Simulation summary

At the DFT-PBEsol level, cubic Ni5Sc (F-43m, cubic) (-0.8% biaxial strain in the (111) plane) shows a theoretical electronic band gap of 0.00 eV.